compound & space group & case & method & result \\
\hline
alpha-F2HK & - & hole trapped by its own lattice distortion & DFT (r2SCAN) & trapping energy 2.24 eV; level above valence band 5.68 eV; distortion energy 3.44 eV \\
Bi6MgO8(SO4)2 & C2 & Sn on Bi's site, site 4c at 0.15 0.51 0.65 & r2SCAN with HSE06 band edges & zero phonon line (electron capture at charge 0) 2.30 eV; relaxation energy (electron capture at charge 0) 1.20 eV; mean phonon energy (electron capture at charge 0) 52 meV; lower bound on the Huang Rhys factor (electron capture at charge 0) 23.3; classical barrier to nonradiative capture (electron capture at charge 0) 0.25 eV; emission peak if radiative (electron capture at charge 0) 1.10 eV \\